Computed values

## subsurface interstitial P under the Rh(110) surface, 1.6 P atoms/nm², most stable site 2.15 to 4.3 Å deep
rev-vdW-DF2 results
remark: metastable, as a structure with a displaced host atom lies lower
vertical position of P above the clean surface's outermost atoms: -3.78 Å
shortest P–Rh distance: 2.15 Å
net Bader charge of P: 0.58 e

## P in place of one Zr atom 4.3 Å below the Si-terminated ZrSi2(021) surface, axes c < a < b, P relaxes off the site
rev-vdW-DF2 results
vertical position of P above the clean surface's outermost atoms: -3.75 Å
shift of P from its lattice site: 0.91 Å
shortest P–Si distance: 2.27 Å
net Bader charge of P: -0.94 e
maximum host-atom displacement Δr_max: 0.24 Å

## P in place of one Si atom in the top plane of the Si/Ti-terminated C54-TiSi2(131) surface, axes a < b < c
rev-vdW-DF2 results
vertical position of P above the clean surface's outermost atoms: 0.02 Å
shift of P from its lattice site: 0.14 Å
shortest P–Si distance: 2.46 Å
shortest P–Ti distance: 2.47 Å
net Bader charge of P: -1.09 e
maximum host-atom displacement Δr_max: 0.16 Å

## P in place of one Al atom 5.3 Å below the Al-terminated Al3Ta(110) surface
rev-vdW-DF2 results
vertical position of P above the clean surface's outermost atoms: -5.34 Å
shift of P from its lattice site: 0.00 Å
shortest P–Al distance: 2.70 Å
shortest P–Ta distance: 2.78 Å
net Bader charge of P: -1.44 e
maximum host-atom displacement Δr_max: 0.09 Å

## P in place of one Nb atom 4.1 Å below the Si-terminated NbSi2(10-12) surface, P relaxes off the site
rev-vdW-DF2 results
remark: metastable, as a structure with a displaced host atom lies lower
vertical position of P above the clean surface's outermost atoms: -3.84 Å
shift of P from its lattice site: 0.89 Å
shortest P–Si distance: 2.33 Å
shortest P–Nb distance: 2.59 Å
net Bader charge of P: -0.91 e
maximum host-atom displacement Δr_max: 0.38 Å

## Al/Ni-terminated NiAl(110) with one outermost Al atom replaced by P
rev-vdW-DF2 results
vertical position of P above the clean surface's outermost atoms: -0.15 Å
shift of P from its lattice site: 0.15 Å
shortest P–Ni distance: 2.38 Å
net Bader charge of P: -0.48 e
maximum host-atom displacement Δr_max: 0.12 Å

## P in place of one Sc atom 0.2 Å below the Al/Sc-terminated Al3Sc(111) surface, P relaxes off the site
rev-vdW-DF2 results
vertical position of P above the clean surface's outermost atoms: -0.30 Å
shift of P from its lattice site: 1.04 Å
shortest P–Al distance: 2.36 Å
net Bader charge of P: -1.93 e
maximum host-atom displacement Δr_max: 0.34 Å

## P_Pd defect 2.3 Å below the Pd(111) surface, relaxed P position: off-site
rev-vdW-DF2 results
vertical position of P above the clean surface's outermost atoms: -1.55 Å
shift of P from its lattice site: 0.97 Å
shortest P–Pd distance: 2.28 Å
net Bader charge of P: 0.38 e
maximum host-atom displacement Δr_max: 0.39 Å

## P in place of one Ni atom 1.7 Å below the Ni/Si-terminated NiSi(111) surface, axes b < a < c, P relaxes off the site
rev-vdW-DF2 results
remark: a host atom moved far off its site; metastable, as the impurity lies over 1 eV lower away from the site
vertical position of P above the clean surface's outermost atoms: -0.24 Å
shift of P from its lattice site: 1.68 Å
shortest P–Ni distance: 2.24 Å
shortest P–Si distance: 2.27 Å
net Bader charge of P: -0.75 e
maximum host-atom displacement Δr_max: 1.38 Å

## substitutional P at a top-layer Ru site of Al/Ru-terminated RuAl(110)
rev-vdW-DF2 results
vertical position of P above the clean surface's outermost atoms: -0.20 Å
shift of P from its lattice site: 0.26 Å
shortest P–Al distance: 2.50 Å
shortest P–Ru distance: 2.64 Å
net Bader charge of P: -1.15 e
maximum host-atom displacement Δr_max: 0.18 Å

## Al/Co-terminated CoAl(110) with one outermost Al atom replaced by P
rev-vdW-DF2 results
vertical position of P above the clean surface's outermost atoms: -0.18 Å
shift of P from its lattice site: 0.18 Å
shortest P–Co distance: 2.32 Å
net Bader charge of P: -0.51 e
maximum host-atom displacement Δr_max: 0.14 Å

## P_Al defect 2.4 Å below the Al(111) surface
rev-vdW-DF2 results
vertical position of P above the clean surface's outermost atoms: -2.51 Å
shift of P from its lattice site: 0.14 Å
shortest P–Al distance: 2.73 Å
net Bader charge of P: -1.57 e
maximum host-atom displacement Δr_max: 0.10 Å

## transition state for diffusion of P into the Al-terminated γ-TiAl(110) surface, indices of the four-atom cell, 1.5 P atoms/nm², between its most stable site up to 2.15 Å deep and that 2.15 to 5 Å deep
rev-vdW-DF2 results
remark: a whole plane shifted sideways, so it may depend on the slab's size
vertical position of P above the clean surface's outermost atoms: -4.73 Å
shortest P–Al distance: 2.12 Å
shortest P–Ti distance: 2.20 Å
net Bader charge of P: -2.14 e

## P_W defect 4.4 Å below the W(110) surface
rev-vdW-DF2 results
vertical position of P above the clean surface's outermost atoms: -4.63 Å
shift of P from its lattice site: 0.21 Å
shortest P–W distance: 2.58 Å
net Bader charge of P: -0.77 e
maximum host-atom displacement Δr_max: 0.06 Å

## P in place of one Al atom 2.3 Å below the Al-terminated θ-CuAl2(001) surface
rev-vdW-DF2 results
vertical position of P above the clean surface's outermost atoms: -2.17 Å
shift of P from its lattice site: 0.13 Å
shortest P–Al distance: 2.54 Å
shortest P–Cu distance: 2.55 Å
net Bader charge of P: -1.09 e
maximum host-atom displacement Δr_max: 0.20 Å

## P substituting for one Rh atom at a depth of 4.3 Å in Al/Rh-terminated RhAl(110)
rev-vdW-DF2 results
vertical position of P above the clean surface's outermost atoms: -3.90 Å
shift of P from its lattice site: 0.52 Å
shortest P–Al distance: 2.43 Å
shortest P–Rh distance: 2.60 Å
net Bader charge of P: -1.20 e
maximum host-atom displacement Δr_max: 0.33 Å

## P in place of one Si atom in the top plane of the Si-terminated hexagonal MoSi2(10-11) surface
rev-vdW-DF2 results
vertical position of P above the clean surface's outermost atoms: -0.08 Å
shift of P from its lattice site: 0.12 Å
shortest P–Si distance: 2.32 Å
shortest P–Mo distance: 2.52 Å
net Bader charge of P: -0.71 e
maximum host-atom displacement Δr_max: 0.09 Å

## P in place of one Si atom 2.7 Å below the Si-terminated IrSi(011) surface, axes b < a < c
rev-vdW-DF2 results
vertical position of P above the clean surface's outermost atoms: -2.67 Å
shift of P from its lattice site: 0.17 Å
shortest P–Ir distance: 2.32 Å
shortest P–Si distance: 2.77 Å
net Bader charge of P: 0.25 e
maximum host-atom displacement Δr_max: 0.24 Å

## P_Cu defect 3.7 Å below the Cu(110) surface
rev-vdW-DF2 results
vertical position of P above the clean surface's outermost atoms: -3.74 Å
shift of P from its lattice site: 0.00 Å
shortest P–Cu distance: 2.52 Å
net Bader charge of P: -0.43 e
maximum host-atom displacement Δr_max: 0.07 Å

## P in place of one Ni atom 2.0 Å below the ferromagnetic Ni(111) surface
rev-vdW-DF2 results
vertical position of P above the clean surface's outermost atoms: -1.98 Å
shift of P from its lattice site: 0.01 Å
shortest P–Ni distance: 2.40 Å
net Bader charge of P: -0.19 e
change in the slab's magnetic moment: -2.6 μB
maximum host-atom displacement Δr_max: 0.04 Å

## atomic P adsorbate on the Ir(111) slab, phosphorus coverage of 1.7 nm⁻², most stable position
rev-vdW-DF2 results
vertical position of P above the clean surface's outermost atoms: 1.69 Å
shortest P–Ir distance: 2.31 Å
net Bader charge of P: 0.28 e

## P in place of one Si atom 4.5 Å below the Si-terminated CoSi2(111) surface
rev-vdW-DF2 results
vertical position of P above the clean surface's outermost atoms: -4.55 Å
shift of P from its lattice site: 0.01 Å
shortest P–Co distance: 2.25 Å
shortest P–Si distance: 2.71 Å
net Bader charge of P: -0.29 e
maximum host-atom displacement Δr_max: 0.06 Å

## P in place of one Nb atom 4.6 Å below the Nb(110) surface
rev-vdW-DF2 results
vertical position of P above the clean surface's outermost atoms: -4.60 Å
shift of P from its lattice site: 0.02 Å
shortest P–Nb distance: 2.80 Å
net Bader charge of P: -1.23 e
maximum host-atom displacement Δr_max: 0.10 Å